{"compound": "B1 magnesia", "system": "nearest-neighbor Ti_Mg–V_Mg pair, charge -1, spin 1/2, about Cs symmetry, nucleus: O with 5 Mg at 2.11 to 2.16 Å and 1 Ti at 2.14 Å, 2.14 Å from the atom with the most spin", "method": "PBEsol on HSE06 geometries", "a_iso(¹⁷O) [MHz]": 1.30, "A_dip(¹⁷O) (A∥ = A_iso + 2A_dip) [MHz]": -0.81, "nuclear quadrupole coupling constant of ¹⁷O [MHz]": -0.64, "site spin magnetisation (Voronoi-cell integration) [electrons]": 0.005}
{"compound": "C-type yttrium(III) oxide", "system": "nearest-neighbor Ge_Y–H_i pair, charge +1, spin 1/2, on the Y site with 6 O at a mean 2.28 Å, about C1 symmetry, nucleus: O with 1 H at 0.98 Å and 3 Y at 2.25 to 2.38 Å, 3.07 Å from the atom with the most spin", "method": "DD-PBE0 on HSE06 geometries", "remark": "this charge is never the stable one", "a_iso(¹⁷O) [MHz]": -34.6, "A_dip(¹⁷O) (A∥ = A_iso + 2A_dip) [MHz]": -11.0, "nuclear quadrupole coupling constant of ¹⁷O [MHz]": -7.35, "site spin magnetisation (Voronoi-cell integration) [electrons]": 0.059}
{"compound": "hexagonal La2O3", "space_group": "P-3m1", "system": "Al on La's site next to Y on La's site, charge +1, spin 1/2, about C1 symmetry, nucleus: O with 1 O at 2.47 Å, 1 Y at 2.47 Å and 4 La at 2.58 to 3.17 Å, with the most spin", "method": "PBEsol on HSE06 geometries", "remark": "a lower, rearranged state exists", "a_iso(¹⁷O) [MHz]": -24.2, "A_dip(¹⁷O) (A∥ = A_iso + 2A_dip) [MHz]": -86.3, "nuclear quadrupole coupling constant of ¹⁷O [MHz]": -9.71, "site spin magnetisation (Voronoi-cell integration) [electrons]": 0.600}
{"compound": "alpha-quartz silicon dioxide", "system": "nearest-neighbor Hf_Si–S_O pair, charge -1, spin 1/2, about C1 symmetry, nucleus: O with 2 Si at 1.60 to 1.64 Å, 3.46 Å from the atom with the most spin", "method": "DD-PBE0 on HSE06 geometries", "remark": "this charge is never the stable one", "a_iso(¹⁷O) [MHz]": -89.3, "A_dip(¹⁷O) (A∥ = A_iso + 2A_dip) [MHz]": -4.01, "nuclear quadrupole coupling constant of ¹⁷O [MHz]": -5.33, "site spin magnetisation (Voronoi-cell integration) [electrons]": 0.068}
{"compound": "hafnium zirconate", "space_group": "Pc", "system": "nearest-neighbor F_O–Y_Zr pair, polar orthorhombic phase, Hf and Zr in alternate (001) planes, charge +1, spin 1/2, on the O site with 1 Hf and 2 Zr at a mean 2.11 Å, about C1 symmetry, nucleus: O with 2 Hf at 2.09 to 2.13 Å and 1 Zr at 2.19 Å, 2.7 Å from the atom with the most spin", "method": "DD-PBE0 on HSE06 geometries", "remark": "a lower, rearranged state exists", "a_iso(¹⁷O) [MHz]": -7.05, "A_dip(¹⁷O) (A∥ = A_iso + 2A_dip) [MHz]": -8.24, "nuclear quadrupole coupling constant of ¹⁷O [MHz]": 0.82, "site spin magnetisation (Voronoi-cell integration) [electrons]": 0.047}
{"compound": "m-hafnium dioxide", "system": "nearest-neighbor Sr_Hf–W_Hf pair, charge -2, spin 1, about C1 symmetry, nucleus: O with 2 Hf at 2.04 to 2.09 Å and 1 W at 2.08 Å, 2.08 Å from the atom with the most spin", "method": "hybrid DFT (HSE06)", "a_iso(¹⁷O) [MHz]": 2.67, "A_dip(¹⁷O) (A∥ = A_iso + 2A_dip) [MHz]": -2.47, "nuclear quadrupole coupling constant of ¹⁷O [MHz]": -3.00, "electric field gradient asymmetry parameter": 0.50, "site spin magnetisation (Voronoi-cell integration) [electrons]": 0.076, "l = 0 projected spin population in the atom's PAW sphere [electrons]": -0.001}
{"compound": "alpha-aluminium oxide", "space_group": "R-3c", "system": "Ru_i, charge 0, spin 1, about S6 symmetry, nucleus: O with 4 Al at 1.86 to 1.98 Å, 4.68 Å from the atom with the most spin, mean of 6 alike", "method": "DD-PBE0 on HSE06 geometries", "remark": "the ground state is unsure", "a_iso(¹⁷O) [MHz]": -1.49, "A_dip(¹⁷O) (A∥ = A_iso + 2A_dip) [MHz]": -0.22, "nuclear quadrupole coupling constant of ¹⁷O [MHz]": 2.34, "site spin magnetisation (Voronoi-cell integration) [electrons]": 0.002}
{"compound": "rutile titania", "space_group": "P4_2/mnm", "system": "Cr_Ti, charge +1, spin 1/2, about C1 symmetry, nucleus: O with 1 Cr at 1.84 Å and 2 Ti at 2.00 to 2.07 Å, 1.84 Å from the atom with the most spin", "method": "PBEsol on HSE06 geometries", "a_iso(¹⁷O) [MHz]": 2.97, "A_dip(¹⁷O) (A∥ = A_iso + 2A_dip) [MHz]": -8.00, "nuclear quadrupole coupling constant of ¹⁷O [MHz]": -2.59, "site spin magnetisation (Voronoi-cell integration) [electrons]": 0.014}
{"compound": "monoclinic zirconium oxide", "space_group": "P2_1/c", "system": "nearest-neighbor Ge_Zr–V_O pair, charge +1, spin 1/2, on the O site with 3 Zr at a mean 2.09 Å, about C1 symmetry, nucleus: O with 1 Ge at 2.09 Å and 3 Zr at 2.15 to 2.29 Å, 2.09 Å from the atom with the most spin", "method": "DD-PBE0 on HSE06 geometries", "remark": "this charge is never the stable one", "a_iso(¹⁷O) [MHz]": -74.3, "A_dip(¹⁷O) (A∥ = A_iso + 2A_dip) [MHz]": -15.8, "nuclear quadrupole coupling constant of ¹⁷O [MHz]": -2.77, "site spin magnetisation (Voronoi-cell integration) [electrons]": 0.103}
{"compound": "tetragonal germanium oxide", "system": "Rh_Ge, charge 0, spin 1/2, about D2h symmetry, nucleus: O with 2 Ge at 1.86 to 1.89 Å and 1 Rh at 1.95 Å, 1.95 Å from the atom with the most spin, mean of 4 alike", "method": "hybrid DFT (HSE06)", "a_iso(¹⁷O) [MHz]": -3.27, "A_dip(¹⁷O) (A∥ = A_iso + 2A_dip) [MHz]": -6.60, "nuclear quadrupole coupling constant of ¹⁷O [MHz]": 8.22, "electric field gradient asymmetry parameter": 0.15, "site spin magnetisation (Voronoi-cell integration) [electrons]": 0.030, "p-orbital spin population in the atom's PAW sphere [electrons]": 0.024}
{"compound": "antiferrodistortive strontium titanium oxide", "system": "Cr_Ti, charge 0, spin 1, about C1 symmetry, nucleus: O with 1 Ti at 1.89 Å, 1 Cr at 1.97 Å and 2 Sr at 2.69 to 2.70 Å, 1.97 Å from the atom with the most spin", "method": "hybrid DFT (HSE06)", "remark": "some of the distortion may be the host's own", "a_iso(¹⁷O) [MHz]": 1.88, "A_dip(¹⁷O) (A∥ = A_iso + 2A_dip) [MHz]": 1.63, "nuclear quadrupole coupling constant of ¹⁷O [MHz]": -2.75, "electric field gradient asymmetry parameter": 0.03, "site spin magnetisation (Voronoi-cell integration) [electrons]": 0.025, "l = 0 projected spin population in the atom's PAW sphere [electrons]": -0.001}
{"compound": "β-gallia", "space_group": "C2/m", "system": "nearest-neighbor In_Ga–V_O pair, charge +1, spin 1/2, on the Ga site with 4 O at a mean 1.84 Å and the O site with 3 Ga at a mean 1.91 Å, about Cs symmetry, nucleus: O with 4 Ga at 1.92 to 2.08 Å, 3.99 Å from the atom with the most spin", "method": "hybrid DFT (HSE06)", "remark": "this charge is never the stable one", "a_iso(¹⁷O) [MHz]": -21.9, "A_dip(¹⁷O) (A∥ = A_iso + 2A_dip) [MHz]": -3.20, "site spin magnetisation (Voronoi-cell integration) [electrons]": 0.023, "l = 0 projected spin population in the atom's PAW sphere [electrons]": 0.003, "p-orbital spin population in the atom's PAW sphere [electrons]": 0.014}
{"compound": "indium gallium zinc oxide", "space_group": "P2/m", "system": "nearest-neighbor V_O–V_O pair, Ga and Zn ordered in rows, charge +1, spin 1/2, on the O site with 3 In and 1 Zn at a mean 2.12 Å and the O site with 3 In and 1 Zn at a mean 2.12 Å, about C2h symmetry, nucleus: O with 2 Ga at 1.90 to 1.91 Å and 1 Zn at 1.95 Å, 3.21 Å from the atom with the most spin, mean of 2 alike", "method": "hybrid DFT (HSE06)", "remark": "this charge is never the stable one", "a_iso(¹⁷O) [MHz]": -23.6, "A_dip(¹⁷O) (A∥ = A_iso + 2A_dip) [MHz]": -2.96, "nuclear quadrupole coupling constant of ¹⁷O [MHz]": 5.61, "electric field gradient asymmetry parameter": 0.16, "site spin magnetisation (Voronoi-cell integration) [electrons]": 0.024, "l = 0 projected spin population in the atom's PAW sphere [electrons]": 0.003}
{"compound": "zircon-type hafnium orthosilicate", "system": "Y_Hf, charge 0, spin 1/2, about C1 symmetry, nucleus: O with 1 Si at 1.66 Å and 2 Hf at 2.20 to 2.28 Å, 2.31 Å from the atom with the most spin", "method": "DD-PBE0 on HSE06 geometries", "remark": "the defect's images may have set the spin's place", "a_iso(¹⁷O) [MHz]": -51.2, "A_dip(¹⁷O) (A∥ = A_iso + 2A_dip) [MHz]": -54.7, "nuclear quadrupole coupling constant of ¹⁷O [MHz]": 4.15, "site spin magnetisation (Voronoi-cell integration) [electrons]": 0.327}
{"compound": "ZrSiO4", "space_group": "I41/amd", "system": "La on Zr's site next to Y on Zr's site, charge 0, spin 1, about C1 symmetry, nucleus: O with 1 Si at 1.60 Å, 1 Y at 2.29 Å and 1 La at 2.40 Å, 5.61 Å from the atom with the most spin", "method": "r²SCAN on HSE06 geometries", "remark": "the defect's images may have set the spin's place; in a test radical the isotropic part was over 25% off the all-electron value", "a_iso(¹⁷O) [MHz]": -16.3, "A_dip(¹⁷O) (A∥ = A_iso + 2A_dip) [MHz]": -25.1}
{"compound": "rutile SnO2", "space_group": "P42/mnm", "system": "Ta on Sn's site next to Zn on Sn's site, charge 0, spin 1/2, about Cs symmetry, nucleus: O with 2 Sn at 2.14 to 2.17 Å and 1 Zn at 2.27 Å, with the most spin", "method": "DD-PBE0 on HSE06 geometries", "a_iso(¹⁷O) [MHz]": -50.8, "A_dip(¹⁷O) (A∥ = A_iso + 2A_dip) [MHz]": -133, "nuclear quadrupole coupling constant of ¹⁷O [MHz]": -14.0, "site spin magnetisation (Voronoi-cell integration) [electrons]": 0.919}